At the r2SCAN+U level, monoclinic Cu(IO₃)₂ in P2₁ shows a magnetic moment of 0.00 μB per atom.